UCo2Ge2 (I4/mmm, No. 139) was studied in r2SCAN, where its total magnetic moment per atom equals 0.06 μ_B/atom.